Simulation summary

HISS gives As_O in corundum (aluminum(III) oxide) (M_tot = 0 μ_B at q = +5, M_tot = 1 μ_B at q = +4) (remark: it has rearranged away from the named sites; an unsure charge correction; such values missed their lab check) a luminescence band width at 0 K for capture of an electron by the defect with charge +5 of 0.73 eV and an emission FWHM at 0 K for hole capture in charge state +4 of 0.72 eV.